| Formula | Symmetry | Case | Functional | Remark | Typical nearest-neighbor distance d(Mg–Mg) [angstrom] | Typical d_NN(Mg→Si) [angstrom] | Typical d_NN(Mg→Ni) [angstrom] | Typical nearest-neighbor distance d(Si–Si) [angstrom] | Typical d_NN(Si→Ni) [angstrom] | Typical nearest-neighbor distance d(Ni–Ni) [angstrom] |
|---|---|---|---|---|---|---|---|---|---|---|
| NiSi | Pnma | randomly placed Mg atoms on Si sites, 6.2 per 100 lattice sites, or 12% of the Si sites | PBEsol | a cell changed shape, which a film might not allow | 3.14 | 2.73 | 2.46 | 2.63 | 2.25 | 2.58 |